PBEsol predicts that wurtzite CdS (P63mc) (-1% uniaxial strain along [11-20]) has a lowest optical phonon at the zone centre (negative if imaginary) of 42.30 cm⁻¹, a mean lattice thermal conductivity at 300 K of 13.42 W/(m K), a lattice thermal conductivity across the c axis at 300 K of 13.18 W/(m K), a lattice thermal conductivity along the c axis at 300 K of 13.92 W/(m K) and a mean lattice thermal conductivity at 300 K with a single isotope of each element of 14.11 W/(m K). When unstrained CdS (P63mc) is measured, the thermal conductivity is 0.2 W/(cm K), or 20 W/(m K) (300 K). When unstrained CdS (greenockite, P63mc) is measured, the thermal conductivity is 14 W/(m K) (in the basal plane). When unstrained CdS (wurtzite, P63mc) is measured, the thermal conductivity is 0.2 W/(cm K) (along c).
PET-OMAD-S (machine-learned potential) predicts that La2PtPb3 (Imm2) has a lowest optical phonon at the zone centre (negative if imaginary) of 24.20 cm⁻¹.
PBEsol gives Mg3BN3 (P4/mmm) (at 4 GPa) a lowest optical phonon at the zone centre (negative if imaginary) of 144.1 cm⁻¹, a mean lattice thermal conductivity at 300 K of 21.03 W/(m K), a lattice thermal conductivity across the c axis at 300 K of 24.59 W/(m K), a lattice thermal conductivity along the c axis at 300 K of 13.92 W/(m K) and a mean lattice thermal conductivity at 300 K with a single isotope of each element of 21.81 W/(m K).
PBEsol+D3(BJ) predicts that wurtzite MgSe (P63mc) (+2% biaxial strain in the (0001) plane) has a lowest optical phonon at the zone centre (negative if imaginary) of 55.69 cm⁻¹, a mean electronic relative permittivity of 4.756, a long-wavelength refractive index (mean over directions) of 2.181 and a birefringence (extraordinary less ordinary index) of 0.045. In experiments on unstrained MgSe (phase not stated), the refractive index is 2.48 (at 589 nm). In experiments on unstrained MgSe (rock-salt, Fm-3m), the electronic permittivity is 5.95.
MACE-MPA-0 (machine-learned potential) predicts that ZnCu4S4Te (I-4) has a lowest optical phonon at the zone centre (negative if imaginary) of 66.30 cm⁻¹.
PBEsol predicts that ZnY2O4 (Cmcm) has a lowest optical phonon at the zone centre (negative if imaginary) of -97.75 cm⁻¹, a mean electronic relative permittivity of 4.807 and a long-wavelength refractive index (mean over directions) of 2.192.
r²SCAN gives stannite Ag2CoSnS4 (remark: not the ground state) a lowest optical phonon at the zone centre (negative if imaginary) of 48.80 cm⁻¹.
vdW-DF-C09 predicts that AsSeCl (P3m1) (+3% biaxial strain in the (0001) plane, other dimensions held) has a lowest optical phonon at the zone centre (negative if imaginary) of 102.7 cm⁻¹.
PET-OMat-S (machine-learned potential) predicts that NiSiGe (Pmn21) (on the lattice of PtSiGe) has a lowest optical phonon at the zone centre (negative if imaginary) of 58.14 cm⁻¹.
PBEsol predicts that LiCo2Si (Fm-3m) has a lowest optical phonon at the zone centre (negative if imaginary) of 259.4 cm⁻¹.
PBEsol gives GaAu2Cu9 (P-3m1) a lowest optical phonon at the zone centre (negative if imaginary) of 67.33 cm⁻¹.
r²SCAN gives Nb5In (P4/mmm) (+3.6% biaxial strain in the (001) plane) a lowest optical phonon at the zone centre (negative if imaginary) of 87.86 cm⁻¹.
PBEsol gives Zn2SSe (P-4m2) a lowest optical phonon at the zone centre (negative if imaginary) of 61.07 cm⁻¹, a mean electronic relative permittivity of 6.745, a long-wavelength refractive index (mean over directions) of 2.597 and a birefringence (extraordinary less ordinary index) of -0.008.
MACE-MPA-0 (machine-learned potential) gives In3GaP3Bi (Cm) a lowest optical phonon at the zone centre (negative if imaginary) of 36.44 cm⁻¹.
PET-OMat-S (machine-learned potential) predicts that La3ZnAl3Si2 (P-62m) has a lowest optical phonon at the zone centre (negative if imaginary) of 81.08 cm⁻¹.
r²SCAN predicts that spinel TiS2 (remark: doubtful) has a lowest optical phonon at the zone centre (negative if imaginary) of -53.48 cm⁻¹.
HSE06 predicts that Ta3NbCo4Ge4 (P-43m) (+1% uniaxial strain along [110], other dimensions held) has a lowest optical phonon at the zone centre (negative if imaginary) of 118.2 cm⁻¹.
PBEsol+D3(BJ) predicts that CNH6F (R3m) (+1.5% biaxial strain in the (0001) plane, other dimensions held) has a lowest optical phonon at the zone centre (negative if imaginary) of 144.2 cm⁻¹.
PBEsol gives GaB2 (P6/mmm) (on the lattice of AlB2) a lowest optical phonon at the zone centre (negative if imaginary) of 181.0 cm⁻¹.
r²SCAN gives Cu2Pb3Se2Te3 (R3m) a lowest optical phonon at the zone centre (negative if imaginary) of -57.33 cm⁻¹.
PET-MAD-S 1.6 (machine-learned potential) gives RhPdCuAl (F-43m) (at 3 GPa) a lowest optical phonon at the zone centre (negative if imaginary) of 181.9 cm⁻¹.
HSE06 predicts that NbRuPdCu (Pmmm) has a lowest optical phonon at the zone centre (negative if imaginary) of 83.06 cm⁻¹.
HISS predicts that Au4BC (P4/mmm) has a lowest optical phonon at the zone centre (negative if imaginary) of -206.2 cm⁻¹.
PBEsol predicts that Ba2HfS4 (I4/mmm) (-2.25% biaxial strain in the (001) plane, other dimensions held) has a lowest optical phonon at the zone centre (negative if imaginary) of -35.16 cm⁻¹.